DFT results

## La2CuAlO6 (R32), (01-18) surface
DFT (r2SCAN) results
specific surface energy: 1.38 J m⁻²

## TmFeRh2 (Fm-3m), (100) surface
DFT (r2SCAN) results
specific surface energy: 1.77 J m⁻²

## Bi2FeMoO7 (110) (Cc)
r2SCAN+rVV10 results
remark: may be polar
specific surface energy: 0.80 J m⁻²

## allabogdanite (Fe2P), (101) facet
DFT (r2SCAN) results
specific surface energy: 1.75 J m⁻²